Calculated properties

With r²SCAN+SOC + Boltzmann transport, we obtain for ScOs2 (P63/mmc) (remark: the same calculation in r2SCAN missed its lab check; the mean free path is too short for Boltzmann transport to be reliable) a phonon-limited electrical resistivity along a at 673 K of 319 uOhm cm, a c-axis phonon-limited resistivity at 673 K of 125 uOhm cm and a direction-averaged phonon-limited resistivity at 673 K of 210 uOhm cm.

Calculations on the gas-phase abstraction WH2Cp2 + NH2 → WHCp2 + NH3 with ωB97M-V//ωB97X-D3(BJ) yield an Eckart tunneling coefficient of the highest-lying transition state at 100 °C of 1, an Eckart tunneling coefficient of the highest-lying transition state at 200 °C of 1, an Eckart tunneling coefficient of the highest-lying transition state at 300 °C of 1 and an Eckart tunneling coefficient of the highest-lying transition state at 400 °C of 1.

With r²SCAN-D4//ωB97X-D3(BJ), we obtain for the gas-phase ion-pair formation e⁻ + Mo(C4H6)(CO) → Mo(CO)⁻ + 1,3-C4H6⁺ + e⁻ (ligand: butadiene) (remark: not checked against measurements; the double hybrid and the other functionals disagree; a ground state's spin is unsure) a minimum energy thermochemically required for the reaction at 0 K of 10.71 eV.

With HSE06-D3//r²SCAN+rVV10, we obtain for adsorbed PH$_{3}$ on hydroxylated alpha-Al$_{2}$O$_{3}$(0001), 15.3 bridging OH/nm² (coverage 0.73 × 10¹⁴ cm⁻², molecular state) (remark: not checked against measurements) an adsorption energy (negative if bound) of -0.38 eV.

Calculations on N penetration into Cu(100) (N coverage 1.7 atoms/nm², from the most stable surface site to the most stable subsurface site up to 2.15 Å deep) with r²SCAN+rVV10 on rescaled rev-vdW-DF2 geometries yield an overall barrier height excluding zero-point energy of 2.05 eV.

With DFT-LDA, we obtain for wurtzite AlN alloyed with Ca and Ta at 33.3% and 16.7% of the cation sites, respectively (zero stress, one Al$_{24}$Ca$_{16}$Ta$_{8}$N$_{48}$ special quasirandom structure (SQS)) a static dielectric tensor component ε$_{11}$ = ε$_{22}$ at constant strain (3 ∥ c) of 12.86 and a static k value along c at fixed strain of 15.05.

With r²SCAN+rVV10, we obtain for substrate-free 1L 2H-WSe$_{2}$ with one Cl adatom a ground-state charge for electron chemical potential at midgap of -1 e.

With PBE0-D3(BJ)//ωB97X-D3(BJ), we obtain for gaseous PdH(acac) (name: (acetylacetonato)hydridopalladium) (remark: not checked against measurements) an IE_v of 8.39 eV, an adiabatic ionization energy (rearranged cation) of 6.60 eV, a vertical first electron affinity of 1.19 eV, an adiabatic electron affinity (EA_a) of 1.63 eV and a vertical detachment energy of the anion of 2.23 eV.

Calculations on EtCpH* on Ir(211) (EtCpH: 1-ethylcyclopentadiene) with rev-vdW-DF2 (remark: this method missed its lab check on binding energies) yield a Gibbs free energy change on adsorption (harmonic) at 200 °C and 10 Pa of -2.02 eV, a Gibbs free energy change on adsorption (harmonic) at 300 °C and 10 Pa of -1.72 eV and a Gibbs free energy change on adsorption (harmonic) at 400 °C and 10 Pa of -1.42 eV.

With ωB97M-V//ωB97X-D3(BJ), we obtain for gaseous Sn(vinyl)2 (name: divinyltin) a 2S+1 (ground state) of 1.

Calculations on the (413) twin boundary in C11b WSi2 with r2SCAN meta-GGA (remark: not checked against measurements) yield an interfacial energy of the grain boundary of 2.261 J m-2 and a V$_{exc}$ per unit area of 0.20 Å.

With r2SCAN meta-GGA, we obtain for an O atom (bonded to 3 Ga; 3.15 Å from the defect) at interstitial H (charge +1; as a hydroxyl; nearest metals Zn at 2.3 Å, Zn at 2.4 Å, Ga at 2.5 Å, Ga at 2.8 Å and In at 3.2 Å) in a-InGaZnO$_{4}$ (cooling rate 270 K/ps) (remark: not checked against measurements; a learned potential made the glass; without the cell's charged background, about 0.2 eV higher per unit of positive charge; with the core hole its sign may differ) an initial-state O 1s binding energy relative to the average for oxygen in the defect-free film of 0.93 eV and an initial-state chemical shift of the O 1s XPS binding energy from the same atom's defect-free value of 0.40 eV.

Calculations on Si (Fd-3m) (in shear on (001) along [100], other stresses relaxed) with r2SCAN meta-GGA (remark: not checked against measurements; approximate; only a few wavevectors were tested) yield an elastic-instability-limited theoretical strength (true stress) of 14.8 GPa and an engineering shear strain γ at first instability of 24.3 %.

Calculations on chlorine at the carbon position (Cl$_{C}$) in 4H-SiC (4H polytype, charge 0, spin 1/2, on the hexagonal site of C, about Cs symmetry, nucleus: C with 4 Si at 1.83 to 1.91 Å, 1.83 Å from the atom with the most spin, mean of 2 alike) with PBEsol on HSE06 geometries yield an isotropic HFCC for ¹³C of 23.8 MHz, a dipolar part of the ¹³C hyperfine interaction, (A∥ − A$_{iso}$)/2 of 2.21 MHz and a net spin within the atom's Voronoi cell of 0.033 electrons.

With PBE0-D3(BJ)//ωB97X-D3(BJ), we obtain for the gas-phase ligand exchange NbI5 + AlH(CH3)2 → NbHI4 + Al(CH3)2I (remark: not checked against measurements) a relative enthalpy ΔH of the singlet TS in step 2 of 2 at 298 K (separated reactants as zero) of -128.2 kJ mol⁻¹.

Calculations on a C atom (in C2H4; bonded to 2 H and C, and to Si of the surface) of reacted C2H4 (inserted into a surface Si-O bond) on surface of dried amorphous SiO$_{2}$, with exposed Si atoms under strain and 1.4 free OH per square nanometre (at a coverage of 0.69/nm²) with r²SCAN ΔSCF on r²SCAN+rVV10 geometries (remark: not checked against measurements; one small patch, and a learned potential made the glass; the surface is metastable, as it has a lower form; other products may be lower) yield a C 1s core-level shift (CLS) from the line of C with bonds to 2 H and to C in gas-phase C$_{2}$H$_{4}$ of -0.44 eV, an initial-state C 1s binding energy shift with respect to C bound to 2 H and another C in gaseous C$_{2}$H$_{4}$ of 0.60 eV and a relaxation contribution to the C 1s chemical shift, referenced to carbon bonded to 2 H and one C in the free C$_{2}$H$_{4}$ molecule of -1.04 eV.

Calculations on the gas-phase dissociative electron attachment e⁻ + CFCl2Br → CCl2Br + F⁻ with ωB97M-V//ωB97X-D3(BJ) (remark: not checked against measurements) yield a minimum energy thermochemically required for the reaction at 0 K of 1.18 eV.

Calculations on the carbon–silicon complex (C$_{O}$–Si$_{Hf}$) in monoclinic HfO$_{2}$ (P2$_{1}$/c, no. 14) (charge +3, spin 1/2, on the O site with 3 Hf at a mean 2.08 Å, about C1 symmetry, nucleus: Hf with 7 O at 2.04 to 2.42 Å, 3.2 Å from the atom with the most spin) with PBEsol on HSE06 geometries (remark: the isotropic part lacks core polarization) yield a Hf-177 isotropic HFCC of 45.7 MHz and a ¹⁷⁷Hf dipolar HFC A$_{dip}$ (A∥ = A$_{iso}$ + 2A_dip) of 2.99 MHz.

With rev-vdW-DF2//r²SCAN+rVV10, we obtain for the reaction Ni(CO)* + CO(g) → Ni(CO)2* at a top Ni atom (originally bonded to 5 Cl) on NiCl$_{2}$(10$\bar{1}$4) slab (cell area 1.44 nm²) (remark: not checked against measurements) a reaction energy of the ligand uptake step of 0.09 eV.

Calculations on the reaction N-H* + MoO2Cl2 → N-MoO2Cl* + HCl (first ligand exchange) on NH$_{2}$/H-terminated AlN(10$\bar{1}$0), with one NH$_{2}$ per surface Al and one H per surface N (surface supercell of 0.93 nm²) with ωB97M-V//r²SCAN+rVV10 (remark: not checked against measurements) yield an E$_{ads}$ of the unreacted molecule (negative = bound) of -1.68 eV, a reaction energy after desorption of the gaseous product, relative to the separated reactants of -0.26 eV, an energy of reaction from isolated reactants to isolated products, at the best site identified of -0.50 eV, a product-complex energy relative to the separated reactants (products adsorbed, not yet desorbed) of -1.37 eV and a product desorption energy of 1.11 eV.

Calculations on the reaction MoO2Cl2 → MoO2Cl* + Cl* at a full inhibitor layer of methanethiol (bound by MeSH → CH3S* + ½ H2; 7.8 per nm²) on bare Mo(110) (1.54 nm² cell, gas at 10 Pa) with transition-state theory on rev-vdW-DF2//r²SCAN+rVV10 (remark: not checked against measurements; a product has no bond to the surface, and might desorb; an inhibitor lifts off the surface, over an unknown barrier; an unconfirmed saddle; includes a rearrangement of the surface; the adsorbed precursor is ionized, so this holds only at about one per cell; the inhibitors move aside, over an unknown barrier; the product can fall back, so it assumes a further step that takes 1 s; with estimated vibrations) yield a common logarithm of the net per-site reaction rate in s⁻¹ at 250 °C, competition from other reactions ignored of -8.5, a common logarithm of the net per-site reaction rate in s⁻¹ at 400 °C, competition from other reactions ignored of -9.8 and a common logarithm of the net per-site reaction rate in s⁻¹ at 550 °C, competition from other reactions ignored of -10.6.

Calculations on an O atom (of a hydroxyl; neighbours Ga at 1.83 Å (which has 4 O), Ga at 2.07 Å (5 O); H at 0.983 Å; 0.98 Å from the defect) at interstitial H (charge +1; as a hydroxyl; nearest metals Ga at 2.3 Å, Ga at 2.6 Å, Ga at 2.6 Å, Ga at 2.7 Å and Ga at 2.9 Å) in amorphous indium-gallium oxide (1:5 In:Ga) with LAK on r²SCAN geometries (remark: such values missed their lab check; a learned potential made the glass) yield a ¹⁷O NMR quadrupolar coupling parameter C_Q of 7.04 MHz and an asymmetry η$_{Q}$ of the quadrupole coupling tensor of 0.71.

Calculations on Rh(C2H4)(PF3)2 adsorbed on Rh(111) with optB88-vdW//rev-vdW-DF2 (remark: the same calculation in rev-vdW-DF2 missed its lab check) yield a ΔE$_{form}$, energy zero set by solid Rh and CH$_{4}$, HF, PH$_{3}$ and H$_{2}$ gases of -4.01 eV.

Calculations on an In atom (bonded to 6 O; 3.16 Å from the defect) at an O vacancy holding two H (charge 0; as two H on metals; the missing O was bonded to 3 In; nearest metals In at 2.0 Å, In at 2.2 Å, In at 2.5 Å, Zn at 2.6 Å and In at 3.6 Å) in amorphous 3:1:1 indium-gallium-zinc oxide with r2SCAN meta-GGA (remark: such values missed their lab check, which had only other elements; a learned potential made the glass) yield a nuclear quadrupole interaction constant C_Q(¹¹⁵In) of 70 MHz and an asymmetry η$_{Q}$ of the quadrupole coupling tensor of 0.40.

With PBE0-D3(BJ), we obtain for the gas-phase reaction WI2 → WI + I a bond dissociation enthalpy, ΔH_298 of 302.3 kJ mol⁻¹ and a reaction entropy change at 298 K, 1 bar of 111 J/(mol K).

With scalar-relativistic r²SCAN, we obtain for an isolated neutral Na–Al atom pair (energetically most favorable electronic state identified) a HOMO energy at 0.35 Å of -8.03 eV, a HOMO energy at 0.4 Å of -7.35 eV, a HOMO energy at 0.45 Å of -6.78 eV, a HOMO energy at 0.5 Å of -6.33 eV, a HOMO energy at 0.6 Å of -5.01 eV and a HOMO energy at 0.7 Å of -4.42 eV.

Calculations on an O atom (bonded to 1 Ga and 2 Zn; 2.01 Å from the defect) at interstitial H (charge -1; as a hydroxyl; nearest metals Zn at 2.4 Å, Zn at 2.4 Å, Zn at 2.5 Å, Ga at 2.8 Å and In at 3.0 Å) in amorphous 1:1:2 indium-gallium-zinc oxide with HSE06 on r²SCAN geometries (remark: such values missed their lab check; a learned potential made the glass; it may ionize in a larger cell; metals trap two of the electrons, and in HSE06 such forms are almost never as stable as charge +1) yield a ¹⁷O NMR quadrupolar coupling parameter C_Q of 4.39 MHz.

With RPBE//rev-vdW-DF2, we obtain for the reaction Ta(CH$_{3}$O)* + H* → Ta* + CH$_{3}$OH* on Si-terminated TaSi$_{2}$(10$\bar{1}$2) (remark: this method puts whole depositions too far uphill) an energy of reaction with all species adsorbed separately of 2.30 eV.

With HSE06 (partly with r²SCAN force constants) + T-matrix and Boltzmann transport, we obtain for Sn on Ga's site in β-Ga2O3 (C2/m) (octahedral Ga site, charge +1, no free-carrier scattering, 1e20 defects/cm³, 300 K, relaxation-time approximation) (remark: the same calculation in r2SCAN missed its lab check on dopants that give free carriers; the defect's scattering is probably a little low) a frequency at which the cumulative κ$_{L}$ reaches 50% of its total of 2.2 THz and a phonon mean free path Λ corresponding to a normalized cumulative thermal conductivity of 50% of 74 nm.

Calculations on sodium at the tin position (Na$_{Sn}$) in rutile SnO$_{2}$ (defect charge of -3) with r2SCAN meta-GGA yield an on-site force constant of Na along the softest direction of 5.1 eV/Å², a middle eigenvalue of the on-site force-constant matrix of Na of 8.9 eV/Å² and an on-site IFC of Na (stiffest axis) of 9.6 eV/Å².

Calculations on Al(CH$_{3}$)$_{3}$* on Al-terminated θ-CuAl$_{2}$(001) with 8.2 Cl* per nm² already present (A = 1.46 nm²) with rev-vdW-DF2 (remark: this method missed its lab check on clean surfaces; the surface itself rearranges; it binds differently on the clean surface) yield a change in adsorbate binding energy from the clean surface (positive = weakened, negative = strengthened) of 0.32 eV.

Calculations on the reaction HCO* → CH* + O* on Si-terminated NbSi2(10-12) with harmonic transition-state theory on optB88-vdW//rev-vdW-DF2 (remark: the same calculation in rev-vdW-DF2 missed its lab check on barriers) yield a log10(k$_{f}$/s⁻¹) at 200 °C of 10.5, a log10(k$_{f}$/s⁻¹) at 300 °C of 11.0 and a log10(k$_{f}$/s⁻¹) at 400 °C of 11.4.